With scalar-relativistic MP2, we obtain for a single gas-phase pair of neutral Sr and Tc atoms (lowest electronic state found, head-on collision, by centre-of-mass energy) (remark: not checked against measurements; less sure, as one determinant describes the pair poorly) a distance of closest approach (at 1 eV) of 2.046 Å and a distance of closest approach (at 3 eV) of 1.819 Å. Calculations on LiPd intermetallic (P6̄m2) ((0001) top surface, current in that plane and perpendicular to [11-20], single crystal with fully diffuse surfaces) with r²SCAN + a Boltzmann size-effect model (remark: not checked against measurements; its bulk resistivity comes from a calculation that missed its lab check) yield a thin-film resistivity at 295 K (5 nm thick) of 4.35 μΩ cm, a thin-film resistivity at 295 K (10 nm thick) of 3.39 μΩ cm and a thin-film resistivity at 295 K (20 nm thick) of 2.87 μΩ cm. Calculations on phosphorus substituting for a threefold-coordinated silicon atom bonded to three nitrogen atoms close to the interface of SiO₂ on Si₃N₄ (2.0 Å into the amorphous Si3N4 from interface 1) with HSE06 hybrid DFT (remark: one site in one model; not checked against measurements) yield a passivation reaction energy (negative if exothermic) exchanging atoms with black P and Si (Fermi level at mid-gap of amorphous Si3N4) of -0.09 eV. Calculations on the dissociation of adsorbed SiF₂CH₃ into adsorbed CH₃ and SiF₂ on Si-terminated C49 TiSi₂(021) (lattice parameters a < c < b) with harmonic transition-state theory on RPBE//rev-vdW-DF2 yield a log10 of the forward rate constant in s⁻¹ (200 °C) of -0.9, a log10 of the forward rate constant in s⁻¹ (300 °C) of 1.4, a log10 of the forward rate constant in s⁻¹ (400 °C) of 3.1 and a log10 of the backward rate constant in s⁻¹ (300 °C, per site at unit coverages) of 1.5. Calculations on an In atom (bonded to 5 O; 3.70 Å from the defect) at an O vacancy (charge +2; the missing O was bonded to 3 In; nearest metals In at 2.1 Å, In at 2.4 Å, In at 2.5 Å, Ga at 3.1 Å and Zn at 3.5 Å) in amorphous oxide with a metal composition of In:Ga:Zn = 5:1:3 with HSE06 on r²SCAN geometries (remark: such values missed their lab check, which had only other elements; a learned potential made the glass) yield a quadrupole coupling C_Q of ¹¹⁵In of 87 MHz. With rev-vdW-DF2, we obtain for CH3CH2CH3 adsorbed on Mo(321) (remark: this method missed its lab check) an adsorption energy (negative if bound) of -0.53 eV and a formation energy (against CH4(g) and H2(g)) of 0.81 eV. Calculations on a Ga atom (in C2H6Ga; bonded to 2 C, and to N of the surface) of the adsorbed product of the step N-H* + GaMe3 → N-GaMe2* + CH4 on β-Si₃N₄ (0001) with surface densities of 6.0 nm⁻² for NH₂ and 6.0 nm⁻² for NH (coverage 0.67 per nm²) with r²SCAN ΔSCF on r²SCAN+rVV10 geometries (remark: its lab check passed, but had no case like this; its calibration, in a metal, may not carry over; the product may have lower forms) yield a core-level Ga 2p3/2 binding energy (from the vacuum level of the adsorbate-free surface, calibrated to one measured line) of 1121.62 eV. With PBE0-D3(BJ)//ωB97X-D3(BJ), we obtain for the gas-phase dissociative ionization e⁻ + tBuCl → CH3CCl(CH2)CH3 + H⁺ + 2 e⁻ (parent molecule: tert-butyl chloride) a thermochemical threshold energy at 0 K of 17.78 eV. With scalar-relativistic MP2, we obtain for a single gas-phase pair of neutral Cr and Hf atoms (lowest electronic state found, relative to the separate atoms) (remark: not checked against measurements) an interaction energy (0.8 Å apart) of 350.1 eV and an interaction energy (0.9 Å apart) of 197.5 eV. Calculations on surface-bound Al(CH₃CH(CH₂)CH₃)F₂ on NiAl (110), Al/Ni-terminated with detailed balance with unit sticking on optB88-vdW//rev-vdW-DF2 (remark: the same calculation in rev-vdW-DF2 missed its lab check on binding energies) yield a log10 of the desorption rate constant in s⁻¹ (200 °C) of -2.6, a log10 of the desorption rate constant in s⁻¹ (300 °C) of 1.0 and a log10 of the desorption rate constant in s⁻¹ (400 °C) of 3.5. Calculations on the gas-phase ion-pair formation e⁻ + SiCl3(OSiMe3) → SiCl2(OSiMe3)⁺ + Cl⁻ + e⁻ with ωB97M-V//ωB97X-D3(BJ) (remark: not checked against measurements) yield a thermochemical threshold energy at 0 K of 8.17 eV. Calculations on the displacement of one H₂O from [Pt(H₂O)₄]²⁺(aq) by C₆H₄N₃⁻(aq) to form [Pt(C₆H₅N₃)(OH)(H₂O)₂]⁺(aq) (ligand, in any protonation state: benzotriazole) with r²SCAN-D4/SMD//B3LYP-D4 with 12 explicit outer waters (remark: the same calculation in ωB97M-V/SMD missed its lab check; the method's mean absolute error on like measurements is 1.9 log units) yield a log10 of the binding constant at 25 °C of 15.5.